Computed values

cubic Y2O3 (space group Ia-3), F on O's site next to Hf on Y's site, charge -1, spin 1/2, on the Y site with 6 O at a mean 2.28 Å, about C1 symmetry / r²SCAN on HSE06 geometries / net spin on all the F atoms 0.00 electrons / net spin on all the Hf atoms 0.00 electrons / net spin on all the O atoms 0.37 electrons / net spin on all the Y atoms 0.62 electrons
monoclinic zirconium(IV) oxide (space group P21/c, #14), F at an interstitial site paired with substitutional N on the O site, charge state -1, total spin 1/2, O site with CN = 3 (avg. O–Zr 2.09 Å), point group ≈ C1 / r²SCAN on HSE06 geometries (remark: this charge is never the stable one) / net spin on all the F atoms 0.08 electrons / net spin on all the N atoms 0.79 electrons / net spin on all the O atoms 0.13 electrons / net spin on all the Zr atoms 0.00 electrons